Computed values

crystal; case; theory; remark; result
amorphous SiO2 with 4.1 OH per nm²; band of the umbrella of CH3 bonded to C (one mode per cell) at the reacting site after the step O-H* + Si(nPr)Cl3 → O-Si(nPr)Cl2* + HCl, 1.5 nm² cell; PBEsol; "such values missed their lab check in r2SCAN+rVV10; one small patch, and a learned potential made the glass; the product may have lower forms"; harmonic vibrational frequency 1340 cm⁻¹
fully CH3-passivated Si(111) (one group on each first-layer atom); band of the rock of CH3 bonded to Si (18 modes per cell), 1.2 nm² supercell; rev-vdW-DF2; -; intensity-weighted band centre (harmonic) 742 cm⁻¹
bare (-111) surface of monoclinic HfO2; "band of the rock of CH3 bonded to N (the highest in wavenumber of 3 such; one mode per cell) at the reacting site after the step SiMe3(NMe2) → SiMe3* + NMe2*, 1.3 nm² supercell"; r2SCAN+rVV10; "such values missed their lab check in r2SCAN+rVV10; the product may have lower forms"; harmonic vibrational frequency 1205 cm⁻¹
β-silicon nitride; C–B complex (CN–BSi), charge +1, C1 symmetry, local vibrational mode: the 3rd highest of 3, in a phonon gap; HSE06 at r2SCAN's lattice; its lab check passed, but had no case like this; harmonic frequency 853 cm⁻¹